Computed values

| Compound | Space group | System | Theory | Electron affinity [eV] |
|---|---|---|---|---|
| MgZn2Se3 | No. 44 | (010) face, 12.2 Å slab | PBE | 4.00 |